- Cs2RbNbOF5 in I4mm: HSE06 (remark: doubtful: the average over energy may be far from the value at the Fermi level itself, and can even change the other way) electronic density of states near the Fermi level (within about 0.2 eV) 0.546 states/eV per atom
- CoPt, (001) slab, thickness ≈ 7 Å, Ni substituted for the outermost Pt: LDA electronic density of states near the Fermi level (within about 0.2 eV) 1.748 states/eV per atom, spin polarization ratio near the Fermi energy -77.60 %, largest local spin magnetic moment μ<sub>spin</sub> 1.646 μ_B
- (010)-oriented HfPd<sub>4</sub>Pt<sub>3</sub> surface in Immm, #71, 9.9 Å thin film: rev-vdW-DF2 electronic density of states near the Fermi level (within about 0.2 eV) 0.872 states/eV per atom
- Hg<sub>2</sub>La, (11-20) slab, thickness ≈ 8 Å: PBEsol electronic density of states near the Fermi level (within about 0.2 eV) 0.996 states/eV per atom
- GaRh<sub>3</sub>, (111) slab, thickness ≈ 13 Å, Al substituted for the outermost Ga: r2SCAN electronic density of states near the Fermi level (within about 0.2 eV) 1.124 states/eV per atom
- (100)-oriented AuCaSr<sub>2</sub> surface in Pnma, #62, 11.9 Å thin film: PBEsol electronic density of states near the Fermi level (within about 0.2 eV) 0.889 states/eV per atom
- (11-20)-oriented Mg<sub>2</sub>Pd<sub>3</sub>Sn<sub>2</sub> surface in R3m, #160, 4.5 Å thin film: r2SCAN electronic density of states near the Fermi level (within about 0.2 eV) 0.431 states/eV per atom
- (0001)-oriented Ni<sub>9</sub>Ti<sub>2</sub>Zr surface in R-3m, #166, 18.7 Å thin film: r2SCAN electronic density of states near the Fermi level (within about 0.2 eV) 0.362 states/eV per atom
- (110)-oriented AlTa<sub>2</sub>W surface in P4/mmm, #123, 4.7 Å thin film: HSE06 electronic density of states near the Fermi level (within about 0.2 eV) 0.644 states/eV per atom
- (11-20)-oriented Ga<sub>4</sub>PdRh<sub>2</sub>Y surface in R-3m, #166, 10.5 Å thin film: HSE06 electronic density of states near the Fermi level (within about 0.2 eV) 0.408 states/eV per atom
- (101)-oriented La<sub>5</sub>PtZn<sub>4</sub> surface in P4/mmm, #123, 14.5 Å thin film: optB88-vdW electronic density of states near the Fermi level (within about 0.2 eV) 1.011 states/eV per atom
- MoTa<sub>3</sub> in P4/nmm, #129: PBEsol electronic density of states near the Fermi level (within about 0.2 eV) 1.054 states/eV per atom
- (010)-oriented Co<sub>5</sub>IrSc<sub>6</sub> surface in Cmmm, #65, 6.6 Å thin film: HSE06 electronic density of states near the Fermi level (within about 0.2 eV) 0.319 states/eV per atom, spin polarization ratio near the Fermi energy 48.53 %, largest local spin magnetic moment μ<sub>spin</sub> 1.782 μ_B
- V3Mo in Immm, (010) surface, 12.8 Å film: SOGGA electronic density of states near the Fermi level (within about 0.2 eV) 1.432 states/eV per atom
- (100)-oriented CaGa<sub>2</sub>In<sub>2</sub> surface in I4/mmm, #139, 4.6 Å thin film: r2SCAN (remark: doubtful) electronic density of states near the Fermi level (within about 0.2 eV) 0.506 states/eV per atom
- (110)-oriented Cr<sub>4</sub>FeNb<sub>5</sub> surface in P4/mmm, #123, 4.3 Å thin film: HSE06 electronic density of states near the Fermi level (within about 0.2 eV) 0.522 states/eV per atom, spin polarization ratio near the Fermi energy 17.56 %, largest local spin magnetic moment μ<sub>spin</sub> 3.092 μ_B